Simulation summary

Cu2Ga2S3Se (space group C2), C2 order with 42% unlike pairs; PBEsol; E − E(C2 order, 50% unlike pairs) 3.735 meV atom⁻¹